DFT results

Pt2Si in #139, 300 K by r2SCAN meta-GGA (remark: metallic, and in good metals electrons carry most of the heat; the lattice part leaves out scattering by electrons, so may be too high) -> Wiedemann–Franz electronic thermal conductivity at 300 K 170 W/(m·K), κ_L,a 23 W/(m·K), phonon thermal conductivity along b 23 W/(m·K), c-axis lattice thermal conductivity 8.4 W/(m·K)
OTi3 in #163, 300 K by r2SCAN meta-GGA (remark: metallic, and in good metals electrons carry most of the heat; the lattice part leaves out scattering by electrons, so may be too high) -> electronic thermal conductivity at 300 K from the Wiedemann–Franz law (PBEsol) 5.8 W/(m·K), lattice heat conductivity 17 W/(m·K), isotope-pure lattice thermal conductivity (LTC) 18 W/(m·K), phonon thermal conductivity for a grain size of 100 nm 11 W/(m·K), thermal diffusivity α (lattice only) 6.7 mm²/s, constant-volume heat capacity 2.57 MJ/(m³ K), heat-capacity-weighted anharmonic linewidth-to-frequency ratio in percent 0.49 [lab value: OTi3 (phase not stated): thermal conductivity = 2.92 W/(m K) (300 to 1100 K)]
C40 Si2Ta, 300 K by r2SCAN meta-GGA (remark: metallic, and in good metals electrons carry most of the heat; the lattice part leaves out scattering by electrons, so may be too high) -> Wiedemann–Franz electronic thermal conductivity at 300 K 25 W/(m·K), κ_L,a 17 W/(m·K), phonon thermal conductivity along b 17 W/(m·K), c-axis lattice thermal conductivity 23 W/(m·K) [lab value: thermal conductivity = 0.38 W/(cm K) (hexagonal)]
Ti3P-type Nb3Si, 300 K by r2SCAN meta-GGA (remark: metallic, and in good metals electrons carry most of the heat; the lattice part leaves out scattering by electrons, so may be too high) -> electronic thermal conductivity at 300 K from the Wiedemann–Franz law (PBEsol) 6.6 W/(m·K), lattice contribution to the thermal conductivity along a within one grain of size 100 nm 5.2 W/(m·K), lattice thermal conductivity along the b axis within a single 100 nm grain 5.2 W/(m·K), c-axis lattice thermal conductivity of a single 100 nm grain 7.0 W/(m·K)